First-principles data

Within HSE06, hydrogen in an interstitial position in zinc-blende SiGe (chemically ordered alloy, most stable configuration on the diffusion path) (remark: not checked against measurements) is found to have a charge-state +1 relaxation volume, Fermi level pinned to the valence band edge of 10.8 Å³ and a ΔV<sub>rel</sub> (q = +1, E<sub>F</sub> = E<sub>C</sub>) of 8.0 Å³.
A Ga atom (bonded to 4 O; 3.05 Å from the defect) at interstitial H (charge -1; as a hydroxyl; nearest metals Ga at 2.5 Å, Ga at 2.6 Å, In at 2.8 Å, Ga at 3.1 Å and Ga at 3.1 Å) in a-InGaZnO (In:Ga:Zn = 2:1:1) was studied in HSE06 on r²SCAN geometries (remark: such values missed their lab check; a learned potential made the glass; it may ionize in a larger cell; metals trap two of the electrons, and in HSE06 such forms are almost never as stable as charge +1; includes a lasting rearrangement of the glass; the sign means little, as η is near 1), where its ⁷¹Ga quadrupole coupling C_Q (eQV_zz/h) equals -11.1 MHz.
the gas-phase ion-pair formation e⁻ + TeMeCl → TeCl⁻ + CH3⁺ + e⁻ was studied in PBE0-D3(BJ)//ωB97X-D3(BJ) (remark: not checked against measurements), where its thermodynamic energy threshold E<sub>thr</sub> at 0 K equals 9.95 eV.
the gas-phase dissociative ionization e⁻ + GeCl2(OEt) → GeCl2⁺ + OEt + 2 e⁻ was studied in ωB97M-V//ωB97X-D3(BJ) (remark: not checked against measurements; a structure keeps a stray imaginary mode), where its thermodynamic energy threshold E<sub>thr</sub> at 0 K equals 11.71 eV.
Within transition-state theory on r²SCAN-D4//PBE0-D3(BJ), the gas-phase reaction LiEt → LiH + C2H4 (remark: not checked against measurements; the saddle lies below the separated products) is found to have a log10[k∞(200 °C)/s⁻¹] of 6.0, a log10[k∞(300 °C)/s⁻¹] of 7.2 and a log10[k∞(400 °C)/s⁻¹] of 8.0.
Within transition-state theory on r²SCAN+rVV10, the reaction HfCl4 → HfCl3* + Cl* (dissociative adsorption) on adsorbate-free GaAs(110) (1.35 nm² slab cell) (remark: this method missed its lab check on barriers) is found to have a lg(k/s⁻¹), adsorbed state → TS, at 100 °C of 6.2, a lg(k/s⁻¹), adsorbed state → TS, at 200 °C of 7.5, a lg(k/s⁻¹), adsorbed state → TS, at 300 °C of 8.4 and a lg(k/s⁻¹), adsorbed state → TS, at 400 °C of 9.1.
Within r2SCAN, vacancy-mediated platinum diffusion on the copper sublattice in cubic copper (space group Fm-3m, no. 225) (path: the lowest for long-range travel) is found to have a migration barrier of 1.19 eV.
Within rev-vdW-DF2, the CH<sub>3</sub>C adsorbate on W(110) is found to have a minimum bond length from adsorbed-species carbon to surface tungsten of 2.09 angstrom, an intramolecular C–C bond length of the adsorbed species of 1.52 angstrom and a carbon–hydrogen bond length in the adsorbate of 1.10 angstrom.